Calculated properties

Tl<sub>2</sub>Pb<sub>2</sub>O<sub>3</sub> in I2<sub>1</sub>3, #199 | DFT-r2SCAN | enthalpy of formation: -0.95 eV atom⁻¹
Rb<sub>2</sub>ZrO<sub>3</sub> in Cmc2<sub>1</sub>, #36 | DFT-r2SCAN | enthalpy of formation: -2.58 eV atom⁻¹
YNi<sub>4</sub>B<sub>4</sub> in P4<sub>2</sub>/nmc, #137 | DFT-r2SCAN | enthalpy of formation: -0.45 eV atom⁻¹
GaTeI in P-3m1, #164 | r²SCAN+D4 | enthalpy of formation: -0.47 eV atom⁻¹
Th<sub>2</sub>(CN<sub>2</sub>)N<sub>2</sub> in Immm, #71 | DFT-r2SCAN | enthalpy of formation: -1.40 eV atom⁻¹
SrCaAl<sub>4</sub>As<sub>4</sub> in P-3m1, #164 | r²SCAN+rVV10 | enthalpy of formation: -0.82 eV atom⁻¹
Ra<sub>2</sub>Ba<sub>3</sub>Ge<sub>3</sub> in Fmmm, #69 | DFT-r2SCAN | enthalpy of formation: -0.57 eV atom⁻¹
Nb<sub>4</sub>CoAl in P4/mcc, #124 | DFT-r2SCAN | enthalpy of formation: -0.14 eV atom⁻¹
In<sub>2</sub>Ga<sub>4</sub>O<sub>9</sub> in P6<sub>3</sub>/mcm, #193 | DFT-r2SCAN | enthalpy of formation: -1.98 eV atom⁻¹
layered perovskite La<sub>2</sub>Ag<sub>2</sub>Ti<sub>3</sub>O<sub>10</sub> | DFT-r2SCAN | enthalpy of formation: -2.93 eV atom⁻¹
NaYTe<sub>2</sub> in R-3m, #166 | DFT-r2SCAN | enthalpy of formation: -1.59 eV atom⁻¹
TlZnMoO4(OH) in P21/c | r²SCAN+rVV10 | enthalpy of formation: -1.63 eV atom⁻¹
CaAs<sub>2</sub>O<sub>6</sub> in P-31m, #162 | DFT-r2SCAN | enthalpy of formation: -1.93 eV atom⁻¹
NaYRuH6 in F-43m | DFT (LDA) | enthalpy of formation: -0.66 eV atom⁻¹
HgP<sub>4</sub> in P2/m, #10 | r²SCAN+rVV10 | enthalpy of formation: 0.06 eV atom⁻¹
YIrSn in P-62m | r²SCAN+rVV10 | enthalpy of formation: -0.92 eV atom⁻¹
Mo<sub>3</sub>Re<sub>3</sub>BeSi<sub>2</sub> in P-62m, #189 | DFT-r2SCAN | enthalpy of formation: -0.24 eV atom⁻¹
LiCN<sub>2</sub>H in R3, #146 | DFT-r2SCAN | enthalpy of formation: -0.44 eV atom⁻¹
Cs2OsO4 in Cmc21 | DFT-r2SCAN | enthalpy of formation: -1.49 eV atom⁻¹
Nb<sub>2</sub>TcH in I4/mcm, #140 | DFT-r2SCAN | enthalpy of formation: -0.07 eV atom⁻¹
Al<sub>2</sub>WN<sub>4</sub> in Fd-3m, #227 | DFT-r2SCAN | enthalpy of formation: -1.02 eV atom⁻¹
Li<sub>2</sub>ThCl<sub>6</sub> in P-31m, #162 | DFT-r2SCAN | enthalpy of formation: -2.29 eV atom⁻¹
Pt<sub>2</sub>TiS<sub>6</sub> in P-3m1, #164 | r²SCAN+rVV10 | enthalpy of formation: -0.79 eV atom⁻¹
Sr<sub>4</sub>SnS<sub>5</sub> in Imm2, #44 | DFT-HSE06 | enthalpy of formation: -1.94 eV atom⁻¹